{"compound": "baddeleyite-type hafnium oxide", "system": "interstitial F next to interstitial F, charge -2, atom: Hf with 7 O at 2.05 to 2.30 Å and 1 F at 2.14 Å, 2.1 Å from the defect", "method": "r2SCAN ΔSCF", "remark": "such values missed their lab check, which had only other elements; the frozen core may make Hf's shifts 10 to 20% too large", "core-level Hf 4f binding-energy shift (relative to the perfect crystal) [eV]": -0.38, "initial-state part of the Hf 4f shift (relative to the perfect crystal) [eV]": -0.36, "final-state (screening) part of the Hf 4f shift (relative to the perfect crystal) [eV]": -0.02}
{"compound": "zircon-type hafnium silicate", "system": "N substitutional on O next to a missing O atom, charge +1, atom: Hf with 6 O at 2.03 to 2.27 Å and 1 N at 2.15 Å, 2.2 Å from the defect", "method": "r2SCAN ΔSCF", "remark": "such values missed their lab check, which had only other elements; the frozen core may make Hf's shifts 10 to 20% too large", "core-level Hf 4f binding-energy shift (relative to the perfect crystal) [eV]": -0.01, "initial-state part of the Hf 4f shift (relative to the perfect crystal) [eV]": 0.04, "final-state (screening) part of the Hf 4f shift (relative to the perfect crystal) [eV]": -0.05}
{"compound": "HfZrO4", "space_group": "Pc", "system": "Rh on Hf's site, polar orthorhombic phase, Hf and Zr in alternate (001) planes, charge -1, atom: Hf with 7 O at 2.02 to 2.29 Å, 3.8 Å from the defect", "method": "r2SCAN ΔSCF", "remark": "such values missed their lab check, which had only other elements; the frozen core may make Hf's shifts 10 to 20% too large", "core-level Hf 4f binding-energy shift (relative to the perfect crystal) [eV]": -0.37, "initial-state part of the Hf 4f shift (relative to the perfect crystal) [eV]": -0.37, "final-state (screening) part of the Hf 4f shift (relative to the perfect crystal) [eV]": 0.00}